First-principles data

Calculations on S3 Se1 Sr4 (P4/mmm) (pressure: 0.5 GPa) with GGA-PBEsol yield a lowest optical-branch frequency at the BZ center (negative for an imaginary mode) of 55.46 cm^-1, a mean clamped-ion dielectric constant of 5.014, a static refractive index n(0) averaged over directions of 2.239 and a double refraction (n$_e$ − n$_o$) of -0.004.